DFT results

Crystal & Space group & Theory & Mean atomic volume [Å³/atom] \\
\hline
HfVSi$_8$C$_{10}$ & Cm, #8 & PET-OMat-S (machine-learned potential) & 11.1 \\